* cubic FeH6Mn2 in Fm-3m, cubic: HSE06 calculated least direct gap 3.82 eV
* monoclinic Ba4O12Sr3 in C2/m, monoclinic: HSE06 calculated least direct gap 3.42 eV, calculated band gap with spin-orbit coupling 3.41 eV, density 5.18 g/cm³, energy above competing phases 89 meV/atom